Relaxed structures from a DFT study of a Si vacancy near the interface of SiO2 on 4H-SiC(1-100)

They can include metastable forms and reference structures, such as a clean host or a free molecule. Learned potentials proposed many of the starting structures, and made any amorphous part.

A periodic cell (C160H8O138Si223, net moment 2 μB), relaxed in HSE06:
529
Lattice="12.3112 10.0772 0 -12.3112 10.0772 0 -0.1149 0.7693 25.09" pbc="T T T"
Si -4.674 5.164 0.195
Si 4.541 5.275 0.196
C -4.533 7.07 0.207
C 7.784 7.068 0.245
C -7.69 7.19 0.165
C 4.629 7.187 0.183
H -9.268 10.026 0.192
H 3.054 10.019 0.192
Si -4.673 15.243 0.215
Si 4.539 15.352 0.18
Si 1.491 5.289 0.335
C 1.505 7.179 0.259
Si 1.491 15.367 0.333
C 1.5 17.257 0.264
Si -1.551 5.14 0.369
C -1.557 7.033 0.378
Si -1.551 15.22 0.384
C -1.554 17.11 0.404
Si 3.038 2.782 1.136
C -3.148 4.535 1.142
Si -9.239 7.758 1.143
Si -6.129 7.768 1.061
Si 6.187 7.766 1.091
Si 3.04 12.857 1.126
C 6.088 14.649 1.058
C -6.223 14.652 1.076
Si -0.006 2.643 1.181
Si -3.114 2.689 1.249
C 0 4.53 1.192
C 3.046 4.674 1.203
Si -3.084 7.754 1.21
Si -0.019 7.755 1.198
Si 3.074 7.755 1.15
C -9.256 9.627 1.214
C -0.064 9.634 1.212
C 3.059 9.623 1.216
C 6.184 9.648 1.189
C 9.207 9.644 1.218
C -6.129 9.652 1.175
C -3.106 9.651 1.198
Si -0.004 12.722 1.177
Si -6.201 12.767 1.158
Si 6.111 12.763 1.154
C -3.147 14.618 1.161
C 0.003 14.609 1.196
C 3.049 14.75 1.191
Si -0.017 17.832 1.217
C -0.064 19.71 1.225
Si 9.237 7.75 1.253
Si -3.113 12.773 1.251
C 1.541 2.082 2.046
Si -7.705 10.278 2.032
Si 4.607 10.274 2.039
C -7.749 12.176 2.015
C 1.545 12.156 2.036
C 4.563 12.173 2.011
C -1.557 2.073 2.094
Si -10.799 10.267 2.062
Si -4.633 10.265 2.105
Si -1.576 10.261 2.112
Si 1.513 10.264 2.054
Si 7.679 10.26 2.119
Si 10.737 10.254 2.128
C -4.666 12.162 2.086
C -1.556 12.156 2.09
C 7.646 12.156 2.087
Si -6.186 5.212 2.878
Si -3.12 5.206 2.925
Si 6.127 5.215 2.899
C -6.144 7.112 2.855
C 3.071 7.132 2.937
C 6.177 7.113 2.893
Si -3.114 15.287 2.948
C 3.071 17.211 2.927
Si -0.019 5.195 2.962
Si 3.057 5.246 2.965
C -3.09 7.102 2.957
C -0.014 7.095 2.955
Si -0.012 15.273 2.968
Si 3.061 15.322 2.952
C -3.067 17.182 3.014
C -0.008 17.173 2.977
Si 1.522 2.702 3.827
C -4.656 4.588 3.808
C -1.575 4.585 3.826
C 4.597 4.597 3.819
Si -7.687 7.749 3.78
Si -4.633 7.731 3.817
Si -1.554 7.726 3.846
Si 1.525 7.738 3.835
Si 4.621 7.748 3.802
C -10.8 9.63 3.839
C -7.702 9.638 3.809
C 1.512 9.625 3.83
C 4.608 9.635 3.818
Si -7.73 12.785 3.805
Si -4.648 12.785 3.844
Si -1.556 12.78 3.85
Si 1.528 12.773 3.817
Si 4.582 12.78 3.8
Si 7.663 12.778 3.843
C -4.653 14.673 3.828
C -1.568 14.671 3.841
C 1.531 14.662 3.841
C 4.601 14.671 3.805
Si 1.533 17.819 3.837
Si -1.56 2.698 3.85
C 1.52 4.591 3.853
Si 7.695 7.732 3.864
C -4.63 9.621 3.856
C -1.567 9.615 3.864
C 7.682 9.619 3.874
C 10.75 9.613 3.886
Si -1.518 17.805 3.913
Si -0.022 0.177 4.742
C -0.021 2.075 4.72
Si -0.021 10.25 4.724
Si -9.25 10.26 4.701
Si -6.176 10.263 4.711
Si -3.098 10.26 4.743
Si 3.058 10.252 4.705
Si 6.133 10.26 4.722
C -0.016 12.142 4.704
C 3.056 12.146 4.698
C 9.21 12.15 4.731
C -9.256 12.156 4.703
C -6.189 12.157 4.696
C -3.1 12.162 4.731
C 6.121 12.152 4.696
Si 9.215 10.254 4.756
Si -4.642 5.218 5.59
Si -1.571 5.217 5.603
Si 1.508 5.218 5.626
Si 4.598 5.226 5.593
C -7.683 7.118 5.558
C -4.63 7.111 5.591
C -1.559 7.108 5.616
C 1.518 7.112 5.617
C 4.615 7.121 5.587
Si -4.635 15.308 5.612
Si -1.55 15.306 5.625
Si 1.528 15.288 5.609
Si 4.603 15.298 5.577
C 1.557 17.178 5.607
C 7.714 7.12 5.657
C -1.483 17.195 5.732
Si -0.037 2.691 6.493
C -3.1 4.581 6.488
C -0.046 4.584 6.504
C 3.058 4.596 6.499
Si -9.214 7.736 6.458
Si -6.163 7.743 6.468
Si -3.098 7.739 6.492
Si -0.028 7.734 6.507
Si 3.066 7.733 6.49
Si 6.149 7.745 6.494
C -9.256 9.629 6.473
C -6.172 9.632 6.479
C -3.095 9.628 6.506
C -0.028 9.621 6.499
C 3.051 9.62 6.483
C 6.134 9.629 6.491
C 9.213 9.632 6.521
Si -9.261 12.786 6.469
Si -6.181 12.784 6.461
Si -3.094 12.796 6.504
Si -0.023 12.759 6.473
Si 3.051 12.77 6.465
Si 6.127 12.776 6.461
Si 9.215 12.764 6.505
C -0.02 14.638 6.469
C -6.183 14.671 6.473
C -3.092 14.698 6.511
C 3.068 14.658 6.483
C 6.128 14.663 6.463
C -0.02 19.711 6.516
Si -3.044 17.835 6.58
Si 0.114 17.828 6.623
C 1.505 2.088 7.348
Si -7.718 10.261 7.345
C 1.505 12.138 7.345
C 4.592 12.147 7.324
C -7.718 12.156 7.322
C -1.559 2.046 7.42
Si 1.51 10.249 7.373
Si 10.745 10.204 7.431
Si -10.798 10.282 7.363
Si -4.636 10.267 7.368
Si -1.558 10.261 7.394
Si 4.588 10.253 7.359
Si 7.667 10.262 7.383
C -4.642 12.163 7.352
C -1.555 12.159 7.388
C 7.662 12.152 7.357
C -6.168 7.115 8.235
Si -0.038 15.24 8.246
Si -6.188 15.306 8.238
Si 6.121 15.299 8.227
C 3.077 17.181 8.226
Si -3.107 5.223 8.262
Si -0.058 5.218 8.284
Si 3.049 5.217 8.286
C -3.105 7.117 8.267
C -0.044 7.112 8.291
C 3.057 7.112 8.277
C 6.146 7.119 8.257
Si 3.06 15.291 8.259
Si -3.072 15.359 8.296
C -2.992 17.3 8.424
Si 1.463 17.84 8.943
Si 1.472 2.684 9.118
C -4.661 4.592 9.092
C 1.478 4.578 9.15
Si -7.697 7.733 9.121
Si -4.643 7.749 9.144
C -10.83 9.641 9.124
C -7.725 9.617 9.105
C -4.637 9.635 9.136
C 4.584 9.613 9.125
Si -7.723 12.784 9.072
Si -4.646 12.8 9.114
Si 1.486 12.756 9.106
Si 4.586 12.779 9.072
Si 7.655 12.781 9.121
C 1.503 14.639 9.117
C -4.646 14.696 9.093
Si -1.573 2.705 9.186
C -1.593 4.598 9.211
C 4.606 4.596 9.167
Si -1.589 7.744 9.183
Si 1.505 7.737 9.155
Si 4.615 7.73 9.15
Si 7.661 7.769 9.183
C 10.681 9.44 9.205
C -1.562 9.634 9.172
C 1.493 9.623 9.154
C 7.653 9.644 9.156
Si -1.56 12.785 9.169
C -1.58 14.675 9.187
C 4.605 14.667 9.154
C -1.983 17.99 9.398
C -9.268 12.123 9.895
C 3.047 12.115 9.899
C -6.204 12.154 9.945
Si -9.271 10.227 9.98
Si 3.049 10.223 10.008
Si -6.192 10.269 9.976
Si -3.103 10.277 10.037
Si 6.107 10.271 9.999
C 9.186 12.149 10.018
C -3.119 12.161 10.006
C 6.097 12.151 9.955
C -0.042 2.058 10.085
Si -0.032 10.265 10.079
Si 9.186 10.262 10.055
C -0.02 12.169 10.087
Si -0.065 20.29 10.06
Si -4.679 5.237 10.834
Si -4.688 15.325 10.84
C 1.43 17.209 10.764
C -1.687 17.327 10.777
Si 1.466 5.229 10.913
C -7.673 7.117 10.902
C -4.651 7.136 10.927
C 1.5 7.122 10.932
C 4.644 7.116 10.935
C 7.637 7.144 10.95
Si 1.445 15.322 10.854
Si -1.628 15.386 10.938
Si 4.633 5.221 10.978
Si -1.611 5.253 11.015
C -1.619 7.148 10.99
Si 4.625 15.303 10.959
Si -9.291 12.771 11.592
Si 3.008 12.791 11.585
C 3.019 4.582 11.731
C -9.267 9.568 11.747
C -6.191 9.683 11.739
Si -6.258 12.755 11.698
Si 6.045 12.764 11.701
C 2.994 14.683 11.702
Si 3.043 17.783 11.666
Si -0.105 17.855 11.661
C -3.211 4.565 11.776
Si 3.088 7.698 11.775
Si -6.163 7.81 11.814
Si -0.049 7.759 11.807
Si 6.142 7.817 11.845
C 3.054 9.575 11.794
C -3.105 9.701 11.825
C 6.11 9.692 11.767
C 9.188 9.71 11.843
Si -3.112 12.782 11.77
Si 9.191 12.761 11.788
C -6.121 14.627 11.848
C 6.185 14.636 11.838
C -3.204 14.667 11.754
Si -0.032 2.733 11.905
C -0.062 4.635 11.916
Si -3.158 7.824 11.864
C -0.035 9.627 11.88
Si -0.04 12.845 11.887
C -0.089 14.748 11.862
Si -3.183 17.92 11.857
C -0.043 19.699 11.859
C 1.598 2.04 12.63
Si -7.747 10.269 12.617
Si -4.679 10.342 12.649
Si 4.564 10.303 12.649
C -7.813 12.161 12.569
C -4.716 12.21 12.614
C 1.585 12.15 12.629
C 4.484 12.197 12.576
C 7.579 12.21 12.63
C -1.593 2.083 12.704
Si -10.763 10.21 12.658
Si 1.548 10.238 12.681
Si 7.621 10.346 12.674
C -1.592 12.177 12.69
Si -1.567 10.303 12.778
Si 10.742 10.288 12.78
O -3.639 4.949 13.126
O -3.622 15.029 13.115
O 3.147 17.037 13.134
O 3.261 6.918 13.223
O -0.226 17.167 13.151
O -0.095 7.088 13.302
Si 2.971 5.327 13.435
O -5.955 7.517 13.444
Si 2.911 15.443 13.393
O 6.359 7.522 13.472
O -3.369 7.577 13.494
Si -5.16 14.529 13.502
Si 7.129 14.534 13.499
Si 0.003 15.601 13.543
O -3.365 17.654 13.491
Si 0.064 5.493 13.606
H -1.65 2.474 13.728
H -1.651 12.57 13.714
O 2.103 2.517 13.91
O 2.083 12.64 13.907
O -4.999 12.918 13.856
O 7.29 12.927 13.864
H -7.719 9.809 14.019
H 4.605 9.864 14.058
Si -8.569 12.847 14.101
Si 3.72 12.905 14.097
O 1.484 15.376 14.132
O 1.547 5.238 14.177
O -10.584 9.709 14.189
O -4.728 9.74 14.164
O 1.714 9.743 14.216
O 7.59 9.739 14.187
O 3.984 4.393 14.304
Si -4.683 8.115 14.316
Si 7.642 8.113 14.332
O 3.928 14.535 14.287
O 10.817 9.834 14.354
O -1.509 9.851 14.354
O -5.724 5.13 14.825
O -0.93 5.078 14.807
O -5.671 15.204 14.841
O -0.966 15.194 14.771
O -8.139 12.158 15.469
O 4.161 12.215 15.461
Si 1.768 19.076 15.636
O 2.774 7.757 15.74
Si 1.748 9.02 15.658
O 2.805 17.82 15.722
O -4.677 7.846 15.91
O 7.659 7.84 15.925
O 0.221 8.55 15.948
Si -1.142 9.433 15.881
O 0.241 18.6 15.926
Si -1.118 19.495 15.878
Si -0.99 14.775 16.335
Si -0.966 4.681 16.375
O 5.06 6.418 16.43
O -1.294 13.187 16.424
Si -6.214 15.249 16.358
Si 6.105 15.248 16.361
O -1.285 3.097 16.467
O -7.226 6.425 16.471
O -2.37 8.692 16.592
O -2.346 18.768 16.604
O -10.025 10.094 16.725
O 2.277 10.11 16.746
Si -8.323 7.537 16.825
Si 3.981 7.541 16.815
O -0.816 10.713 16.79
O 11.537 10.699 16.781
Si -8.116 12.92 16.898
Si 4.183 12.943 16.904
O -6.827 13.865 16.924
O 5.476 13.881 16.951
O 2.96 3.863 17.099
O 0.46 4.928 17.137
O -2.164 5.457 17.109
O -7.686 9.034 17.081
O 4.622 9.04 17.062
O 2.946 13.962 17.104
O 0.435 15.023 17.105
O -2.204 15.522 17.076
O -4.859 5.254 17.194
Si -3.82 8.365 17.224
Si 8.515 8.364 17.236
O -4.909 15.369 17.252
Si -0.6 2.031 17.471
Si -0.623 12.133 17.452
O 0.946 2.427 17.716
Si -8.723 10.156 17.7
Si 3.595 10.162 17.699
O 0.925 12.525 17.692
Si 1.54 3.928 17.842
Si 1.514 14.028 17.825
O -8.13 11.651 17.909
O 4.179 11.662 17.898
Si -3.515 5.535 17.991
O -4.537 9.647 17.965
O 7.791 9.645 17.973
Si -3.529 15.616 17.998
O 3.272 7.125 18.215
O 3.248 17.202 18.211
O -3.66 7.142 18.312
O -3.632 17.224 18.328
O -1.261 2.125 18.933
O -1.279 12.245 18.917
O -3.456 4.375 19.139
O -3.455 14.451 19.142
O -9.124 9.612 19.173
O 3.217 9.615 19.177
O 1.816 4.335 19.379
O 1.778 14.434 19.364
Si -8.982 8.037 19.55
Si -4.303 10.213 19.503
Si 8.013 10.212 19.511
Si 3.346 8.039 19.552
O -2.735 9.796 19.64
O 9.579 9.799 19.663
O -4.433 11.873 19.787
O 7.881 11.873 19.788
O -7.505 7.79 20.147
O 4.814 7.784 20.165
Si -3.768 13.342 20.314
Si 8.546 13.341 20.31
O -0.612 8.185 20.369
O -0.616 18.267 20.379
Si -1.032 2.179 20.535
O 2.084 7.651 20.455
O -5.311 9.325 20.469
O 7.002 9.326 20.476
Si -1.038 12.263 20.518
O 2.079 17.719 20.464
Si -1.642 9.395 20.756
Si -1.645 19.473 20.782
Si 1.213 4.354 20.877
Si 1.197 14.438 20.871
O 0.193 3.109 21.015
O -0.787 10.748 21.037
O 0.187 13.186 21.01
O -2.409 2.822 21.078
O 0.415 5.762 21.055
Si 0.624 7.37 21.074
Si -6.213 8.08 21.068
Si 6.107 8.079 21.081
O 11.52 10.747 21.076
O -2.414 12.892 21.082
O 0.396 15.841 21.064
Si 0.616 17.447 21.083
O -5.389 6.69 21.25
O 6.935 6.691 21.263
O -4.528 14.277 21.443
O 7.777 14.275 21.432
O 2.425 14.24 21.945
O 2.435 4.156 21.958
O -2.623 8.988 21.966
O 9.686 8.984 21.99
Si -4.516 5.66 22.165
Si -4.511 15.737 22.183
O -3.078 6.44 22.351
O -3.073 16.517 22.378
O -6.83 8.359 22.528
O 5.496 8.355 22.545
O 0.648 7.904 22.585
O 0.639 17.982 22.593
Si -2.93 7.896 23.08
O -9.371 8.982 23.149
Si -2.927 17.973 23.11
O 2.952 8.974 23.154
Si 2.747 4.512 23.507
Si 2.741 14.591 23.496
Si -7.83 8.938 23.63
Si 4.49 8.931 23.644
O -4.99 5.475 23.718
Si 1.42 8.793 23.668
O -11.54 10.303 23.718
O 0.773 10.3 23.709
O -4.989 15.556 23.736
Si 1.412 18.872 23.674
O 4.098 5.42 23.776
O -7.331 10.498 23.76
O 4.982 10.492 23.773
O 4.093 15.499 23.76
O 1.465 5.423 23.927
O -4.301 8.24 23.925
O -1.809 10.948 23.917
O 10.501 10.936 23.931
O -4.652 10.982 23.884
O 7.661 10.966 23.896
O 1.46 15.5 23.924
H -1.616 5.495 24.047
O 8.021 8.242 23.966
O -1.656 8.109 24.064
H -1.622 15.579 24.062
O -1.653 18.19 24.091
Si -0.323 1.031 24.599
O 2.863 3.266 24.58
Si -0.32 11.112 24.587
Si -6.126 11.197 24.576
Si 6.189 11.187 24.587
Si -3.23 11.287 24.626
Si 9.081 11.272 24.641
O 2.865 13.344 24.569
O -0.088 2.647 24.795
O -0.086 12.728 24.789
O -6.338 12.804 24.769
O 5.978 12.795 24.769
O -3.219 12.907 24.84
O 9.091 12.892 24.843
